Calculated properties

A surface Ga atom (bonded to 3 N, and to O of the adsorbate; 1.8 Å below the adsorbate-free surface's top heavy atom) beside reacted atomic O (turned into H2NO (with NH2 from the slab, on Ga)) on GaN(10-10), with one NH2 on each top Ga and one H on each top N (coverage 1.01 per nm²) was studied in PBEsol ΔSCF on r²SCAN+rVV10 geometries (remark: its lab check passed, but had no case like this; its calibration, in a metal, may not carry over; other products may be lower), where its Ga 2p3/2 BE (vs. E_vac of the adsorbate-free surface, one-point calibration to experiment) equals 1121.01 eV.